Simulation summary

[GGA-PBEsol] ordered Li2S0.5Se0.5 (P4/mmm): formation energy = -1.29 eV per atom
[PET-OMat-S (machine-learned potential)] Ni3PdCo (Cm): formation energy = 0.04 eV per atom
[HSE06] Ba2LaAu (P4mm) (remark: doubtful: it includes the strain energy of another functional's geometry): formation energy = -0.32 eV per atom
[r2SCAN-L] Cr8BC3 (P422): formation energy = 0.00 eV per atom
[LDA] Pt2AgS3 (P-3m1) (remark: doubtful: it includes the strain energy of another functional's geometry): formation energy = -0.41 eV per atom
[rVV10] SnZrTe4 (P2/m), ultrathin sheet, 1 monolayer: formation energy = -0.31 eV per atom
[HSE06] Ta3NbZn12 (P-6m2): formation energy = 0.04 eV per atom
[LDA] ZrTa2C (Cmmm) (remark: doubtful: it includes the strain energy of another functional's geometry): formation energy = -0.43 eV per atom
[WC] In2Au2Ca (I4/mmm) (remark: doubtful: it includes the strain energy of another functional's geometry): formation energy = -0.50 eV per atom
[PET-OMat-S (machine-learned potential)] AlMnV4 (P4/mmm): formation energy = -0.14 eV per atom
[PET-OMat-S (machine-learned potential)] Zn6CuRuCa2 (C2/m): formation energy = -0.12 eV per atom
[MS0] Zn8S3O2SeTe2 (Pmm2) (remark: doubtful: it includes the strain energy of another functional's geometry): formation energy = -0.70 eV per atom